Calculations on ZrNbPd2Si4 [Pm, #6] with PET-OMAD-S (machine-learned potential) yield a lowest optical phonon at the zone centre (negative if imaginary) of 75.57 cm⁻¹.
With PET-OMat-S (machine-learned potential), we obtain for WCoNi2 [I4/mmm, #139] a lowest optical phonon at the zone centre (negative if imaginary) of 158.1 cm⁻¹.
With PET-OMat-S (machine-learned potential), we obtain for LuMn2Sn2 [I4/mmm, #139] (remark: not the ground state) a lowest optical phonon at the zone centre (negative if imaginary) of 58.41 cm⁻¹.
Calculations on Cr4Ru [I4/m, #87] with MACE-MPA-0 (machine-learned potential) yield a lowest optical phonon at the zone centre (negative if imaginary) of 130.5 cm⁻¹.
Calculations on Ti5W4Al [P4/mmm] with EAM (force field) yield a lowest optical phonon at the zone centre (negative if imaginary) of 56.34 cm⁻¹.
With HSE, we obtain for RePt3O6 [Cmmm, #65] a lowest optical phonon at the zone centre (negative if imaginary) of 137.5 cm⁻¹.
Calculations on FeRuPd2 [P3m1, #156] with SevenNet-l3i5 (machine-learned potential) yield a lowest optical phonon at the zone centre (negative if imaginary) of 47.36 cm⁻¹.
With optB86b-vdW, we obtain for LiVIrAl [F-43m, #216] a lowest optical phonon at the zone centre (negative if imaginary) of 209.2 cm⁻¹.
With PET-OMat-S (machine-learned potential), we obtain for Fe6O [P-31m, #162] a lowest optical phonon at the zone centre (negative if imaginary) of 82.70 cm⁻¹.
Calculations on RbLi2YCl6 [R-3, #148] with GGA-PBEsol yield a lowest optical phonon at the zone centre (negative if imaginary) of 48.02 cm⁻¹.
With PET-OMAD-S+D3(BJ) (machine-learned potential), we obtain for H3Te2 [P1, #1] a lowest optical phonon at the zone centre (negative if imaginary) of 48.86 cm⁻¹.
Calculations on LaRuAuGa2 [P4/nmm, #129] with MACE-MPA-0 (machine-learned potential) (remark: doubtful: it relaxed to a cell whose proportions differ from the given one's by over 8%) yield a lowest optical phonon at the zone centre (negative if imaginary) of -70.69 cm⁻¹.
With rVV10, we obtain for C10H10Fe [P21/c] (at 1 GPa) a lowest optical phonon at the zone centre (negative if imaginary) of 53.64 cm⁻¹.
With SevenNet-0 (machine-learned potential), we obtain for Pd2Cu3Ni2 [R3m, #160] a lowest optical phonon at the zone centre (negative if imaginary) of 42.35 cm⁻¹.
With GGA-PBEsol, we obtain for La2Bi2In2O [I4/mmm, #139] a lowest optical phonon at the zone centre (negative if imaginary) of 39.82 cm⁻¹.
With MACE-MPA-0+D3(BJ) (machine-learned potential), we obtain for Be2Cl3I [Cm, #8] a lowest optical phonon at the zone centre (negative if imaginary) of 51.63 cm⁻¹.
Calculations on W2Fe3As [P63/mmc] with PET-OMat-S (machine-learned potential) yield a lowest optical phonon at the zone centre (negative if imaginary) of 72.84 cm⁻¹.
Calculations on TiNiC2 [P4/nmm, #129] with PET-OMat-S (machine-learned potential) yield a lowest optical phonon at the zone centre (negative if imaginary) of 61.41 cm⁻¹.
With PET-OMat-S (machine-learned potential), we obtain for LiNiC2O6 [R-3, #148] a lowest optical phonon at the zone centre (negative if imaginary) of 169.2 cm⁻¹.
With PET-OMAD-S (machine-learned potential), we obtain for Sb5Se4 [I4/m] a lowest optical phonon at the zone centre (negative if imaginary) of -81.40 cm⁻¹.
With PET-OMat-S (machine-learned potential), we obtain for Nb2AlN [P63/mmc, #194] a lowest optical phonon at the zone centre (negative if imaginary) of 82.16 cm⁻¹.
With SevenNet-l3i5 (machine-learned potential), we obtain for Ti2ZnO [Cmcm, #63] a lowest optical phonon at the zone centre (negative if imaginary) of -54.49 cm⁻¹.
With GGA-PBEsol, we obtain for RbAgHgS2 [I-4m2, #119] a lowest optical phonon at the zone centre (negative if imaginary) of 23.95 cm⁻¹.
With SevenNet-0 (machine-learned potential), we obtain for Li3MgV2Pd18 [I4mm, #107] a lowest optical phonon at the zone centre (negative if imaginary) of 34.37 cm⁻¹.
With GGA-PBEsol, we obtain for Y2ZnSnN4 [Pm, #6] a lowest optical phonon at the zone centre (negative if imaginary) of 58.82 cm⁻¹.
With Stillinger-Weber (force field), we obtain for Cd3HgSSe3 [Pm, #6] a lowest optical phonon at the zone centre (negative if imaginary) of 61.74 cm⁻¹.
Calculations on V2Mn4GeSi [P4/mmm, #123] with HSE12 yield a lowest optical phonon at the zone centre (negative if imaginary) of 74.16 cm⁻¹.
With MACE-MPA-0 (machine-learned potential), we obtain for WCo8 [I4/mmm, #139] a lowest optical phonon at the zone centre (negative if imaginary) of 120.3 cm⁻¹.
With GGA-PBEsol, we obtain for Pt2Co3 [P-3m1, #164] a lowest optical phonon at the zone centre (negative if imaginary) of 17.71 cm⁻¹.
Calculations on FeMnPtAu5 [Pmm2, #25] with PET-OMat-S (machine-learned potential) yield a lowest optical phonon at the zone centre (negative if imaginary) of 43.25 cm⁻¹.
Calculations on BaLaTi2N5 [P4/mmm, #123] with GGA-PBEsol yield a lowest optical phonon at the zone centre (negative if imaginary) of 110.4 cm⁻¹.
Calculations on MgZn3Se3Te [Amm2, #38] with GGA-PBEsol yield a lowest optical phonon at the zone centre (negative if imaginary) of 47.53 cm⁻¹.